According to DFT-LDA, a Ga4AlAs5(11-20) slab (Cm) (d_slab = 4.0 Å) (remark: doubtful: it includes the strain energy of another functional's geometry) has a surface energy of 0.71 J m-2.

At the MACE-MPA-0 (machine-learned potential) level, Na10In2Se3S5 (P1) shows a shear modulus (VRH average) of 10.12 GPa, an E_Hill of 26.45 GPa, a maximum zone-centre phonon frequency ω_max of the modelled cell of 285.1 1/cm, an excess enthalpy over a mechanical mixture of P21/m Na5InS4 and P21/m Na5InSe4 of -0.236 meV per atom, a Poisson's ratio ν_H in the Hill approximation of 0.306 and a v_L (polycrystal) of 3.597 km s⁻¹.

At the DFT (PBEsol) level, a LaPd2Ge2(100) slab (I4/mmm) (d_slab = 4.3 Å) shows an average DOS within approximately ±0.2 eV of the Fermi level of 0.838 states/eV per atom.

According to revPBE, the (11-20) facet of Ni2Ge (dinickel germanide) (P63/mmc) (d_slab = 4.0 Å) has a surface energy of 1.43 J m-2.

At the DFT (PBEsol) level, a neutral Al vacancy (next to 4 Sb) in In3Al3AsSb5 (Pm) (24-atom cell) shows a mean outward relaxation of the nearest neighbours around the defect of -0.316 Å and a displacement d_max of the most displaced host atom of 0.738 Å.

At the DFT (PBE) level, a silicon substitutional on indium in Sc3InN4 (C2/m) (1-in-4 replacement) shows a calculated largest energy gap near the Fermi level of 0.790 eV and a calculated energy gap between occupied and unoccupied states of 0.000 eV.

According to DFT (PBEsol), MoReS2Te2 (Imm2) has a calculated band gap of 0.00 eV.

Measurements on bulk InN (P63mc) find a band gap of 0.7 eV (approximate). At the DFT (PBEsol) level, a w-indium nitride(10-10) slab (d_slab = 12.3 Å) shows a calculated band gap of 0.22 eV.

At the MACE-MPA-0 (machine-learned potential) level, a RhSn(001) slab (P213) (d_slab = 5.1 Å) shows a surface energy of 0.90 J m-2.

At the WC level, In3AlSb2P2 (Pmm2) (remark: doubtful: it includes the strain energy of another functional's geometry) shows an excess enthalpy over a mechanical mixture of Pmm2 In3AlP4 and Pmm2 In3AlSb4 of 56.90 meV per atom.

At the DFT (PBEsol) level, Sc2AlGaO6 (R3) shows a calculated band gap of 4.21 eV.

According to SevenNet-0 (machine-learned potential), neutral antisite manganese on the magnesium sublattice (site 3 of 3) in MgMnTe2 (P3m1) (supercell size: 36 atoms, reference: pure elements) has a defect formation energy of 1.59 eV.

According to r2SCAN meta-GGA, a thin (100)-oriented layer of Nb2Mo3 (approx. thickness: 13 Å, orientation: {211} (parent cubic basis), substitution: Re for outermost Mo) has a WF of 4.49 eV.

According to DFT (PBEsol), MnAl2Te4 (I-42m) has a maximum spin magnetic moment on a single atom of 4.129 μ_B.

At the DFT (PBEsol) level, a GaInAlN3(100) slab (C2/m) (d_slab = 7.5 Å) shows a surface energy of 2.14 J m-2.

According to HSE06@PBE, wollastonite (calcium metasilicate) (P-1) has a calculated largest energy gap near the Fermi level of 6.650 eV and a calculated energy gap between occupied and unoccupied states of 6.650 eV.

At the DFT (PBEsol) level, Ti substituting for Zr in Zr2TaC2N (I4/mmm) (1 in 10) shows a substitution energy E_sub of 0.16 eV.

According to DFT (PBEsol), Si5C (P3m1) has an average DOS within approximately ±0.4 eV of the Fermi level of 0.113 states/eV per atom.

At the DFT (PBEsol) level, a neutral zirconium vacancy defect in C15 ZrZn2 (Fd-3m) (24 atoms per supercell) shows an average DOS within approximately ±0.4 eV of the Fermi level of 0.774 states/eV per atom.

At the MACE-MPA-0 (machine-learned potential) level, the (110) surface of rock-salt LuS (Fm-3m) (5.6 Å film) shows a surface energy of 0.86 J m-2.

At the DFT (PBEsol) level, HfGeSi (F222) shows a unit-cell edge length a of 5.079 Å, a calculated density of 9.393 g/cc, an avg. NN distance r_NN of 2.660 Å and a mean nearest-neighbour (NN) distance of hafnium for a coordination number of 10 of 2.825 Å.

At the PET-OMAD-S (machine-learned potential) level, Ga3Al2AsSb4 (Imm2) shows an average volume per atom of 27.5 Å3/atom.

At the r2SCAN meta-GGA level, a phosphorus substitutional on boron in Nb3B2 (P4/mbm) (1-in-12 replacement) shows a substitution energy E_sub of -0.55 eV.

At the HSE06 hybrid DFT level, a 2D sheet of BiSbSe3 (R3m) (N = 3 layers) (remark: doubtful) shows a VBM depth below vacuum of 5.64 eV.

At the optB88-vdW level, HfTe2 (hafnium ditelluride) (P-3m1) (-2% biaxial strain in the (0001) plane) shows an average DOS within approximately ±0.4 eV of the Fermi level of 0.292 states/eV per atom.

According to DFT (PBEsol), a Heusler TiFe2Sn(110) slab (Fm-3m) (d_slab = 8.4 Å) has a calculated band gap of 0.00 eV.

At the DFT-LDA level, a 2D sheet of ZrSSe (C2/m) (1 ML) shows an electron affinity of 5.44 eV.

At the DFT (PBEsol) level, a Ga2NAs(11-20) slab (R3m) (d_slab = 7.2 Å) shows an avg. NN distance r_NN of 2.039 Å, an extent of the slab's atomic coordinates along the surface normal of 6.386 Å and a shortest interatomic distance d_min of 1.879 Å.

According to r2SCAN meta-GGA, a NaCu4Sb2(11-20) slab (R-3m) (d_slab = 4.3 Å) has an average DOS within approximately ±0.2 eV of the Fermi level of 0.316 states/eV per atom.

At the PBE+D3(BJ) level, Cl substituting for Se (next to 3 Sn) in SnPtSe4 (P-3m1) (1 in 16) shows a substitution energy E_sub of -0.56 eV.

Experiment gives CuCl (F-43m) a band gap of 3.4 eV (zincblende). At the r2SCAN+D3(BJ) level, zinc-blende copper(I) chloride (F-43m) shows a calculated smallest direct gap of 0.997 eV.

According to DFT (PBEsol), a TaW2(001) slab (Fmmm) (d_slab = 13.5 Å) has a surface energy of 3.49 J m-2.